[r2SCAN+rVV10] hafnium-alloyed rutile TiO2 containing 4 Hf in place of Ti per 8 formula units, space group Cm, single quasi-random configuration, relaxed stress-free cell (remark: not checked against measurements): mean bond length of Ti = 1.958 Å, shortest bond of Ti = 1.847 Å, effective coordination number of Ti = 5.7, largest displacement of Ti from its ideal site = 0.21 Å, mean bond length of Hf = 2.070 Å, shortest bond of Hf = 2.038 Å
[r2SCAN+rVV10] bare, unpassivated (0001) surface of the α polymorph of Al2O3, Hf atom (bonded to 4 Cl, and to 3 O of the surface) of intact adsorbed HfCl4, coverage 0.73 × 10¹⁴ cm⁻² (remark: at best metastable, as a reacted form is lower): shortest bond length Hf-Cl = 2.41 Å, longest bond length Hf-Cl = 2.62 Å, shortest bond length Hf-O (to the surface) = 2.07 Å, longest bond length Hf-O (to the surface) = 2.28 Å, height above the adsorbate-free surface's top heavy atom = 1.5 Å
[optB88-vdW//rev-vdW-DF2] surface decomposition of CHNH2* to CNH2* + H* on the Si termination of tetragonal-phase WSi2(112) (remark: the same calculation in rev-vdW-DF2 missed its lab check; the surface itself rearranges): activation barrier from the adsorbed reactant = 0.99 eV
[ωB97M-V//PBE0-D3(BJ)] gas-phase reaction SnH3(OSiMe3) → SnH2 + SiMe3(OH) (remark: not checked against measurements): activation enthalpy at 298 K (one step) = 210.1 kJ/mol, Gibbs energy of activation at 298 K and 1 bar (one step) = 212 kJ/mol, Gibbs energy of activation at 500 K and 1 bar (one step) = 213 kJ/mol, Gibbs energy of activation at 700 K and 1 bar (one step) = 214 kJ/mol
[r2SCAN+rVV10] polar orthorhombic (Pca21) Hf0.5Zr0.5O2 with Si on 3.12% of the cation sites, unstressed, one Zr16Hf15SiO64 SQS, uniform polarization inversion, SA-type oxygen displacement across the cation planes, Pbcm structure on the path (remark: this method missed its lab check; real films switch at far lower fields): intrinsic coercive field from the path's steepest slope (forward) = 23.7 MV/cm, intrinsic coercive field from the path's steepest slope (backward) = 19.0 MV/cm
[HISS] a Si dangling bond (backed by three Si) near the interface of Al2O3 on Si(001), 0.9 Å into the Si from interface 1, the upper (001) face of Si against Al2O3, total charge +1, reaction: Si-H + H on an anion → bare Si + H2 (remark: one path at one site in one model; the end was held apart, and is no minimum; the same calculation in HSE06 missed its lab check): energy of the final state relative to the neutral dangling bond alone, H2 in the gas and a hole at the valence edge of Si = 0.13 eV
[PBEsol on HSE06 geometries] amorphous ZrO2 on amorphous Al2O3, model's 11 O atoms bonded to two Al and one Zr in the amorphous Al2O3 in a stack (remark: atoms' shifts narrowly missed their lab check; one small model of the interface; includes this model's interface dipole): mean initial-state O 1s binding-energy shift (relative to the mean line inside the amorphous ZrO2) = -0.01 eV, lowest initial-state O 1s binding-energy shift (relative to the mean line inside the amorphous ZrO2) = -0.41 eV, highest initial-state O 1s binding-energy shift (relative to the mean line inside the amorphous ZrO2) = 0.29 eV
[detailed balance with unit sticking on rev-vdW-DF2] BHCl2 adsorbed on Mo(110) (remark: this method missed its lab check on binding energies): log10 of the desorption rate constant in s⁻¹ (200 °C) = -8.0, log10 of the desorption rate constant in s⁻¹ (300 °C) = -3.6, log10 of the desorption rate constant in s⁻¹ (400 °C) = -0.6
[r2SCAN-D4//ωB97X-D3(BJ)] gaseous SiCl3(OPh), name: trichloro(phenoxy)silane (remark: not checked against measurements): vertical ionization energy = 8.96 eV, adiabatic ionization energy = 8.39 eV, adiabatic electron affinity = 0.72 eV, anion vertical detachment energy = 2.75 eV
[r2SCAN+rVV10] bare C54-TiSi2(001), C atom (in C3H9Si; bonded to 3 H and Si, and to Ti of the surface) of reacted SiHMe3 (split into C3H9Si (on Si and Ti) and H (on Si and Ti)), coverage 0.64 per nm² (remark: the thin slab distorts; the surface is metastable, as it has a lower form; other products may be lower): shortest bond length C-H = 1.09 Å, longest bond length C-H = 1.10 Å, bond length C-Si = 1.91 Å, bond length C-Ti (to the surface) = 2.60 Å, height above the adsorbate-free surface's top heavy atom = 2.6 Å
[transition-state theory on rev-vdW-DF2] a single Cr adatom on bare θ-TaN(0001), ending in Ta (remark: the same calculation in r2SCAN+rVV10 missed its lab check on barriers; only a scale, as the barrier is under 3 kT): rate per path of hopping in the easiest direction (250 °C) = 1.4e+11 s⁻¹, rate per path of hopping in the easiest direction (400 °C) = 2.6e+11 s⁻¹
[CCSD(T)//ωB97X-D3(BJ)] dissociative electron attachment to gas-phase SnH2(NH2)2 producing SnH2(NH2)⁻ and NH2 (remark: not checked against measurements): thermochemical threshold energy at 0 K = 1.36 eV